DFT results

[r2SCAN meta-GGA] CeTiGe (I4/mmm): density of states within about 0.2 eV of the Fermi level = 0.628 states/eV per atom, spin polarisation near the Fermi level = 72.73 %, largest spin moment on one atom = 1.157 μB